DFT results

1. SnSiPAs (space group R3m): r2SCAN+rVV10 average Fermi velocity 10.72 10⁵ m/s
2. WGeSi (space group I4mm), +2.25% shear, axes [100] and [001]: DFT (PBE) electronic density of states near the Fermi level (within about 0.2 eV) 0.183 states/eV per atom, average Fermi velocity 4.733 10⁵ m/s, strain energy per atom 3.922 meV atom⁻¹, τ_shear 3.797 GPa
3. Nb3Ru2Al3 (space group Pmm2): DFT (PBE) volume per atom 15.8 Å³ per atom
4. ZrAgSiAs (space group P4/nmm): SevenNet-l3i5 (machine-learned potential) frequency of the lowest Γ-point optical mode (negative values denote imaginary frequencies) 54.68 1/cm
5. CaPbF4 (space group R-3m): WC volume per atom 15.1 Å³ per atom
6. AlTaO4 (space group P-4m2): PW91 theoretical direct band gap 2.975 eV
7. LiAuI4 (space group P21/c), under biaxial strain of +0.5% in the (001) plane: HSE06@PBE theoretical direct band gap 1.147 eV
8. TiBiFe2O6 (space group R3), at 3 GPa: DFT (PBE) ΔV/V_0 -2.088 %
9. Sn3Ge3N8 (space group Pm), +2.25% biaxial strain in the (001) plane: BLYP (remark: doubtful) directionally averaged hole effective mass (harmonic mean) 5.600 m₀
10. zinc-blende CdS (space group F-43m): HSE06 hybrid DFT theoretical direct band gap 1.835 eV [measured: band gap = 2.4 eV (sphalerite)]
11. CrNbS4 (space group Cmmm): MACE-MPA-0 (machine-learned potential) enthalpy of formation -0.66 eV atom⁻¹
12. Cd6SeTe5 (space group P-3m1): DFT (PBE) volume per atom 28.0 Å³ per atom
13. 2H-Si, +4.5% (0001) biaxial strain, out-of-plane dimension fixed: SCC-DFTB (tight binding) frequency of the lowest Γ-point optical mode (negative values denote imaginary frequencies) 130.7 1/cm
14. PbGeZrTiO6 (space group Pmm2): MACE-MPA-0 (machine-learned potential) (remark: doubtful: it relaxed to a cell whose proportions differ from the given one's by over 8%) frequency of the lowest Γ-point optical mode (negative values denote imaginary frequencies) -79.74 1/cm
15. BaSnP2O8 (space group C2/m), [001] axis strained uniaxially by +1.6%: r2SCAN+D3(BJ)-ATM m_e* 0.62 m₀
16. MnP-type NiSi (space group Pnma), under biaxial strain of +1.6% in the (001) plane: DFT (PBEsol) (remark: doubtful: the k-mesh, or the interpolation on it, may be too coarse) electronic density of states near the Fermi level (within about 0.2 eV) 0.254 states/eV per atom